Simulation summary

[r2SCAN] Sc2Hf2N3 (C2/m), (101) face: surface energy σ = 1.66 J m-2
[r2SCAN] V3GeC2 (P63/mmc), (0001) surface: surface energy σ = 1.89 J m-2
[r2SCAN] Ag5Al3 (Amm2), (011) face: surface energy σ = 0.89 J m-2
[r2SCAN] Hf2CuGe4 (Cmcm), (101) face: surface energy σ = 1.52 J m-2
[r2SCAN] orthorhombic BeSiN2 (Pna21), (320) surface (remark: may be polar): surface energy σ = 2.80 J m-2
[r2SCAN] NaBa3Ti5Ta3O21 (Cmc2_1), (100) face: surface energy σ = 1.12 J m-2
[r2SCAN] BeSiAsP (Cc), (20-1) face: surface energy σ = 1.10 J m-2
[r2SCAN] Ti4TaOs (P3m1), (10-11) face: surface energy σ = 2.28 J m-2
[r2SCAN] MgSn (P4/mmm), (210) face: surface energy σ = 0.46 J m-2
[r2SCAN] HfMoAl (Amm2), (001) face: surface energy σ = 2.26 J m-2
[r2SCAN] LaIrSn (P-62m), (21-31) face: surface energy σ = 1.13 J m-2
[r2SCAN] Nb2SiC (P6_3/mmc), (10-10) face: surface energy σ = 1.98 J m-2